triclinic Al7SiP6As2 (space group P1), close pair
functional: r2SCAN
calculated largest spacing between adjacent energy levels near the Fermi level: 1.603 eV
calculated ε(lowest unoccupied) − ε(highest occupied): 0.000 eV

Ta5Ti2C7 (space group R-3m), Si substituting for C (site 1 of 4), 14.3% Si
functional: r2SCAN+SOC
density of states within about 0.4 eV of the Fermi energy: 0.349 states/eV per atom

In2Ga2S3Se, sheet
functional: r2SCAN
remark: doubtful
EA: 4.16 eV

K2NiF4-type dicalcium silicate (space group I4/mmm), (100) surface plane, 3.6 Å film
functional: SG4
EA: 1.30 eV

orthorhombic Ca2Nb4Ir3Pt (space group Amm2)
functional: PBEsol
bulk modulus B_0: 153 GPa

tetragonal CuPN2 (space group I-42d), chromium-on-phosphorus substitution (CrP), 1 in 8
functional: BLYP
net μ_spin per cell: 1 Bohr magnetons
maximum atom-resolved spin moment: 1.116 Bohr magnetons

monoclinic Sr2AlGeAs (space group P21/m)
functional: r2SCAN
directionally averaged hole effective mass (harmonic mean): 0.209 mₑ

orthorhombic ordered In0.75Al0.25As0.25Sb0.75 (space group Amm2), zinc-on-aluminum substitution (ZnAl), 1 in 4
functional: HSE06
calculated largest spacing between adjacent energy levels near the Fermi level: 0.259 eV
calculated ε(lowest unoccupied) − ε(highest occupied): 0.000 eV

TaMo2B2 (space group P4/mbm)
functional: rSCAN
calculated band gap E_g: 0.00 eV

tetragonal Pd5SnSe2 (space group I4/mmm), 2D sheet, 2 layers
functional: rVV10
density of states within about 0.2 eV of the Fermi energy: 0.504 states/eV per atom

TaW3Mo4 (space group Pmmm), neutral W vacancy (site 1 of 2), 32-atom cell
functional: HSE06
density of states within about 0.4 eV of the Fermi energy: 0.453 states/eV per atom

monoclinic Sr4Sn2PO7 (space group Cm), middle pair
functional: MS0
remark: doubtful: it includes the strain energy of another functional's geometry
pairwise interaction energy ΔE_int (positive = repulsive): -3.788 eV